DFT results

Compound	Symmetry	System	Functional	Substitution energy E_sub [eV]
tetragonal La10O3Sn4	I4/mmm	Bi dopant on a Sn site (Bi_Sn) (9-fold site), 1 in 8	DFT-PBEsol	-0.29